HSE06-D3(BJ)//r²SCAN+rVV10 with a ωB97M-V cluster correction gives the reaction CH3* + H* → CH4(g) (recombinative desorption) at the two atoms of one dimer (Ge-CH3 and Sn-H) on otherwise H-covered Ge(001)-2×1 (2.56 nm² cell) (remark: not checked against measurements; the surface rearranged as it relaxed) a reaction energy with products at infinite separation of 0.82 eV, a ΔEr to the adsorbed product state, prior to desorption of 0.59 eV and an E_des of the gaseous product of 0.23 eV.